formula; space group; case; functional; remark; result
dissociation of adsorbed CF4 into adsorbed CF3 and F on Rh(111); -; -; harmonic transition-state theory on RPBE//rev-vdW-DF2; -; "log10 of the forward rate constant in s⁻¹ (200 °C) -9.0; log10 of the forward rate constant in s⁻¹ (300 °C) -5.0; log10 of the forward rate constant in s⁻¹ (400 °C) -2.2; log10 of the backward rate constant in s⁻¹ (300 °C, per site at unit coverages) -1.9; log10 of the reaction probability per collision from the gas (300 °C) -20.6"
B4C; Cm, No. 8; Si_C, substitutional site 2a, coordination number 6 with B ligands, mean bond length at the site 1.74 Å; r²SCAN; -; "distance from the Si atom to its nearest neighbour, B (charge 0) 1.81 Å; displacement of the Si atom from the lattice site (charge 0) 0.17 Å"
electron-impact dissociative attachment of IrF(CO) gas forming Ir(CO) and F⁻; -; -; ωB97M-V//ωB97X-D3(BJ); not checked against measurements; thermochemical threshold energy at 0 K 0.91 eV
phosphorus–tantalum neutral-atom pair in isolation; -; most stable electronic state found, E = 0 for the dissociated atoms; scalar-relativistic CCSD(T); not checked against measurements; "interaction energy (0.45 Å apart) 2138.8 eV; interaction energy (0.5 Å apart) 1537.6 eV; interaction energy (0.6 Å apart) 836.5 eV; interaction energy (0.7 Å apart) 492.0 eV; interaction energy (0.8 Å apart) 305.3 eV"
baddeleyite-type HfO2; -; Nb_Hf; DD-RSH-CAM; this method missed its lab check on levels; emission width at 300 K (hole capture at charge 0) 0.70 eV
gas-phase reaction CH3NHCCH → CHCNH + CH3; -; -; a collision-limit estimate on ωB97M-V//PBE0-D3(BJ) with Lindemann falloff; not checked against measurements; log10 of an upper bound on the rate constant in s⁻¹ (300 °C, in 100 Pa of N2) -8.0
amorphous ZrO2 between TiN(001) electrodes; -; "N atom (bonded to 5 Ti at 2.13 to 2.21 Å and 1 Zr at 2.25 Å; in the electrode's outer plane) in a stack"; LAK ΔSCF on r2SCAN geometries; "atoms' shifts narrowly missed their lab check; one small model of the interface; the stack has a lower, rebuilt form"; "core-level N 1s binding energy (from the Fermi level, calibrated to one measured line) 397.06 eV; core-level N 1s binding-energy shift (relative to the mean line inside the electrode) -0.03 eV"
Au; Fm-3m, No. 225; Zn_Au at the (111) intrinsic stacking fault, relative to the bulk site; r2SCAN (VASP); not checked against measurements; "site energy (1.2 Å from the fault's middle, in hexagonal stacking) -0.014 eV; site energy (3.6 Å from the fault's middle, in cubic stacking) -0.006 eV; site energy (6.0 Å from the fault's middle, in cubic stacking) -0.001 eV; site energy (10.7 Å from the fault's middle, in cubic stacking) 0.001 eV"
WF2⁺ formation from gas-phase WSF2 (e⁻ + WSF2 → WF2⁺ + S + 2e⁻); -; -; r2SCAN-D4//ωB97X-D3(BJ); not checked against measurements; thermochemical threshold energy at 0 K 14.00 eV
a-SiO2 on a-InGaZnO4 (model 2); -; "O atom (bonded to 3 Si at 1.75 to 1.88 Å; 4.6 Å from the defect's centre; 4.8 Å into the amorphous SiO2 from the interface) at an O vacancy (charge +2; 4.4 Å into the amorphous SiO2 from the interface) in a stack"; r2SCAN ΔSCF on HSE06 geometries; "atoms' shifts narrowly missed their lab check; one small model of the interface; not converged with the cell's size"; core-level O 1s binding-energy shift (relative to the same atom without the defect) 2.92 eV
the gas-phase ion-pair formation e⁻ + SiMe(OMe) → Si(OMe)⁺ + CH3⁻ + e⁻; -; -; PBE0-D3(BJ)//ωB97X-D3(BJ); not checked against measurements; thermochemical threshold energy at 0 K 9.49 eV
CHCC(O)CHC* fragmentation step giving CCHCO* + CHC* on an Ir(211) slab; -; -; rev-vdW-DF2; not checked against measurements; reaction energy (each species adsorbed separately) -0.76 eV
gas-phase DEA reaction e⁻ + HI → I⁻ + H; -; -; ωB97M-V//ωB97X-D3(BJ); not checked against measurements; thermochemical threshold energy at 0 K 0.00 eV
a-InGaZnO (In:Ga:Zn = 1:1:2); -; "O atom (bonded to 1 In, 1 Ga and 1 Zn; 2.65 Å from the defect) at an O vacancy (charge +2; the missing O was bonded to 2 In and 2 Zn; nearest metals Zn at 2.0 Å, In at 2.4 Å, In at 2.4 Å, Zn at 3.0 Å and Ga at 3.4 Å)"; r²SCAN; "not checked against measurements; a learned potential made the glass; includes a lasting rearrangement of the glass; without the cell's charged background, about 0.2 eV higher per unit of positive charge; with the core hole its sign may differ"; "initial-state O 1s binding-energy shift (relative to its element's mean in the defect-free film) 0.58 eV; initial-state O 1s binding-energy shift (relative to the same atom without the defect) 0.22 eV"
alpha-Al2O3; -; Zn_Al, charge state -1, free-carrier scattering neglected, defect concentration 1 × 10²⁰ cm⁻³; PBEsol (partly with r2SCAN force constants) + T-matrix and Boltzmann transport; "the same calculation in r2SCAN missed its lab check on dopants that give free carriers; the defect's scattering is probably a little low"; "mean phonon-defect scattering rate from the force-constant change alone (2 THz) 0.14 ns⁻¹; mean phonon-defect scattering rate from the force-constant change alone (3 THz) 0.74 ns⁻¹; mean phonon-defect scattering rate from the force-constant change alone (4 THz) 2.7 ns⁻¹; mean phonon-defect scattering rate from the force-constant change alone (6 THz) 47 ns⁻¹; mean phonon-defect scattering rate from the force-constant change alone (8 THz) 70 ns⁻¹; mean phonon-defect scattering rate from the force-constant change alone (12 THz) 97 ns⁻¹"
hexagonal GaN; -; Pd_Ga, global-minimum configuration found for each charge state; HSE; not checked against measurements; "change in formation energy at a hydrostatic volume change of -1.5% (charge 0) 100 meV; change in formation energy at a hydrostatic volume change of +1.5% (charge 0) -97 meV; change in formation energy at -2% biaxial strain in the (001) plane (charge 0) 182 meV; change in formation energy at +2% biaxial strain in the (001) plane (charge 0) -198 meV; change in formation energy at -1% strain under uniaxial stress along [100] in the most favourable orientation (charge 0) 31 meV; change in formation energy at +1% strain under uniaxial stress along [100] in the most favourable orientation (charge 0) -34 meV"